DFT results

Q: What does DFT (r2SCAN) give for Hf2TiRh3 [Immm]?
A: The quadrupole coupling size (Ti) is 11.0 MHz and the highest NQR line (Ti) is 2.17 MHz.

Q: What does DFT (r2SCAN) give for SrScPt2 [P4/mmm]?
A: The quadrupole coupling size (Sc) is 9.09 MHz and the highest NQR line (Sc) is 1.95 MHz.

Q: What does DFT (r2SCAN) give for KCo2In9 [P6/mmm]?
A: The quadrupole coupling size (Co) is 5.57 MHz and the highest NQR line (Co) is 1.19 MHz.

Q: What does r²SCAN+rVV10 give for Rb2IrCl4F2 [C2/m]?
A: The quadrupole coupling size (Cl) is 40.6 MHz, the highest NQR line (Cl) is 20.4 MHz, the field gradient Vzz (F) is 16.4 ×10²¹ V/m² and the field gradient's asymmetry (F) is 0.42.

Q: What does DFT (r2SCAN) give for GdAlO3 [Imma]?
A: The quadrupole coupling size (Al) is 0.973 MHz and the highest NQR line (Al) is 0.281 MHz.

Q: What does DFT (r2SCAN) give for Zr4CuZn [P4/mmm]?
A: The quadrupole coupling size (Zn) is 2.41 MHz and the highest NQR line (Zn) is 0.723 MHz.

Q: What does DFT (r2SCAN) give for Co2InGa [P4/mmm]?
A: The quadrupole coupling size (In) is 11.9 MHz, the highest NQR line (In) is 1.95 MHz, the field gradient Vzz (Ga) is -1.29 ×10²¹ V/m², the field gradient's asymmetry (Ga) is 0.02, the quadrupole coupling size (Ga) is 5.33 MHz and the highest NQR line (Ga) is 2.66 MHz.

Q: What does DFT (r2SCAN) give for Cr4ZnAlC2 [P-6m2]?
A: The quadrupole coupling size (Al) is 11.8 MHz, the highest NQR line (Al) is 3.53 MHz, the field gradient Vzz (C) is 0.53 ×10²¹ V/m² and the field gradient's asymmetry (C) is 0.26.

Task: estimate the r²SCAN+rVV10 result for ThHTeI [R3m].
Answer: quadrupole coupling size (I) 97.3 MHz and highest NQR line (I) 29.2 MHz

Q: What does r²SCAN+rVV10 give for CoSCl [C2/m]?
A: The quadrupole coupling size (S) is 9.17 MHz, the highest NQR line (S) is 4.85 MHz, the field gradient Vzz (Cl) is 4.78 ×10²¹ V/m², the field gradient's asymmetry (Cl) is 0.09, the quadrupole coupling size (Cl) is 9.45 MHz and the highest NQR line (Cl) is 4.73 MHz.

Q: What does DFT (r2SCAN) give for Ta4AlGe [P4/mcc]?
A: The quadrupole coupling size (Al) is 5.43 MHz, the highest NQR line (Al) is 1.63 MHz, the field gradient Vzz (Ge) is 12.1 ×10²¹ V/m², the field gradient's asymmetry (Ge) is 0.00, the quadrupole coupling size (Ge) is 57.3 MHz and the highest NQR line (Ge) is 9.55 MHz.

Task: estimate the r²SCAN+rVV10 result for CsScIn2I6 [R3].
Answer: quadrupole coupling size (Sc) 1.12 MHz and highest NQR line (Sc) 0.240 MHz

Q: What does DFT (r2SCAN) give for trirutile-type MgTa2O6?
A: The quadrupole coupling size (Ta) is 801 MHz and the highest NQR line (Ta) is 154 MHz.

Task: estimate the r²SCAN+rVV10 result for C12H12ClCuN5O6 [P-1].
Answer: quadrupole coupling size (Cl) 0.904 MHz and highest NQR line (Cl) 0.488 MHz

Q: What does r²SCAN+rVV10 give for Cu2GeTe2 [C2/c]?
A: The quadrupole coupling size (Ge) is 26.8 MHz and the highest NQR line (Ge) is 4.20 MHz.

Task: estimate the DFT (r2SCAN) result for HfPdAg [Cmcm].
Answer: quadrupole coupling size (Pd) 117 MHz, highest NQR line (Pd) 34.5 MHz, field gradient Vzz (Ag) -4.33 ×10²¹ V/m² and field gradient's asymmetry (Ag) 0.22